Computed values

InGa3As2Sb2 (Cm) was studied in GAM, where its formation energy equals -0.18 eV per atom.
Within BEEF-vdW, Pd<sub>4</sub>Cu<sub>3</sub>Al<sub>2</sub> (P-3m1) (remark: doubtful: it includes the strain energy of another functional's geometry) is found to have a formation energy of -0.50 eV per atom.
Sc<sub>2</sub>SiSe (Cmcm) was studied in PET-OMAD-S (machine-learned potential), where its formation energy equals -1.33 eV per atom.
Within r2SCAN, Cu8SnGe (P422) is found to have a formation energy of 0.17 eV per atom.
Within PET-OMat-S (machine-learned potential), Y<sub>2</sub>Co<sub>2</sub>Zn (Immm) is found to have a formation energy of -0.29 eV per atom.
Within r2SCAN, Hf<sub>6</sub>HgPb<sub>2</sub> (P-62m) is found to have a formation energy of -0.09 eV per atom.
K<sub>3</sub>TiCl<sub>6</sub> (R-3) was studied in LDA (remark: doubtful: it includes the strain energy of another functional's geometry), where its formation energy equals -1.99 eV per atom.
Ti2TaAl9 (C2/m) was studied in HSE06 (remark: doubtful: it includes the strain energy of another functional's geometry), where its formation energy equals -0.43 eV per atom.
HfAu<sub>5</sub> (Cmmm) was studied in vdW-DF-C09 (remark: doubtful: it includes the strain energy of another functional's geometry), where its formation energy equals -0.28 eV per atom.
Within SevenNet-0 (machine-learned potential), PdCu<sub>8</sub> (I4/mmm) is found to have a formation energy of -0.04 eV per atom.
Within r²SCAN+D3(BJ), PdBr<sub>3</sub> (C2/m) is found to have a formation energy of -0.51 eV per atom.
Al2B5N7 (R3m) was studied in LDA (remark: doubtful: it includes the strain energy of another functional's geometry), where its formation energy equals -1.37 eV per atom.
WVO<sub>4</sub> (P-42<sub>1</sub>m) was studied in PBEsol, where its formation energy equals -2.26 eV per atom.
HfNb2TiO8 (Cmm2) was studied in MACE-MPA-0 (machine-learned potential), where its formation energy equals -2.99 eV per atom.
TaMo<sub>8</sub> (I4/mmm) was studied in PBEsol, where its formation energy equals -0.06 eV per atom.
Within MACE-MPA-0 (machine-learned potential), PdAuBi<sub>4</sub> (P2<sub>1</sub>/c) is found to have a formation energy of -0.14 eV per atom.
Within PBEsol, B<sub>5</sub>N<sub>2</sub>P<sub>2</sub>As (I-4m2) is found to have a formation energy of -0.19 eV per atom.
Within SevenNet-l3i5 (machine-learned potential), CaBiSbO<sub>4</sub> (Cm) is found to have a formation energy of -1.75 eV per atom.
Within rVV10, an atomically thin sheet of Cu<sub>2</sub>ZrS<sub>3</sub> (P2<sub>1</sub>/m) (1L nanosheet) is found to have a formation energy of -0.81 eV per atom.
Within r²SCAN+D3(BJ), Hf<sub>3</sub>Se<sub>4</sub>Te<sub>2</sub> (C2/m) is found to have a formation energy of -1.35 eV per atom.
Within r2SCAN, Cd3Hg3SeTe5 (Cm) is found to have a formation energy of -0.38 eV per atom.
Au5Cu6Zn (Immm) was studied in PBEsol, where its formation energy equals -0.07 eV per atom.
Cu<sub>3</sub>NiTe<sub>2</sub>Se<sub>2</sub> (Cmm2) was studied in revTPSS (remark: doubtful: it includes the strain energy of another functional's geometry), where its formation energy equals -0.01 eV per atom.
Within r2SCAN, Co<sub>3</sub>Pd<sub>4</sub>Ni (P-6m2) is found to have a formation energy of 0.05 eV per atom.